monoclinic Ga$_{2}$O$_{3}$, Si substituting for Ga neighboring Ti substituting for Ga (SiGa–TiGa), charge +1, spin 1/2, on the Ga site with 4 O at a mean 1.84 Å and the Ga site with 6 O at a mean 2.00 Å, about Cs symmetry, nucleus: Si with 4 O at 1.64 to 1.65 Å, part of the defect, 3.31 Å from the atom with the most spin / r2SCAN on HSE06 geometries / local spin population from Voronoi analysis 0.000 electrons
monoclinic HfO$_{2}$ (P2$_{1}$/c, monoclinic), Al substituting for Hf neighboring Si substituting for Hf (AlHf–SiHf), charge 0, spin 1/2, about C1 symmetry, nucleus: Hf with 7 O at 2.05 to 2.20 Å, 2.2 Å from the atom with the most spin / PBEsol on HSE06 geometries (remark: a lower, rearranged state exists) / local spin population from Voronoi analysis -0.008 electrons
β-N$_{4}$Si$_{3}$, Ge substituting for Si neighboring Mg substituting for Si (GeSi–MgSi), charge -1, spin 1/2, about Cs symmetry, nucleus: N with 1 Si at 1.73 Å, 1 Ge at 1.82 Å and 1 Mg at 2.00 Å, with the most spin / r2SCAN on HSE06 geometries / local spin population from Voronoi analysis 0.717 electrons
hexagonal La2O3 (P-3m1), F on O's site next to a vacancy of La, charge -3, spin 1/2, on the O site with 4 La at a mean 2.39 Å, about Cs symmetry, nucleus: La with 7 O at 2.37 to 2.80 Å, 3.86 Å from the atom with the most spin / DD-PBE0 on HSE06 geometries / local spin population from Voronoi analysis 0.076 electrons